First-principles data

[DFT (r2SCAN)] InGaZnO4 in the amorphous state, O atom (bonded to 2 In, 1 Ga and 1 Zn; 2.87 Å from the defect) at interstitial H (charge -1; as a hydroxyl; nearest metals Zn at 2.4 Å, Zn at 2.5 Å, In at 2.6 Å, Zn at 3.0 Å and Ga at 3.4 Å) (remark: not checked against measurements; a learned potential made the glass; metals trap two of the electrons, and in HSE06 such forms are almost never as stable as charge +1; without the cell's charged background, about 0.2 eV higher per unit of positive charge; with the core hole its sign may differ): initial-state O 1s core-level shift (CLS) from the mean O binding energy in the defect-free film = -0.02 eV, change in the atom's initial-state O 1s binding energy on introducing the defect = -0.04 eV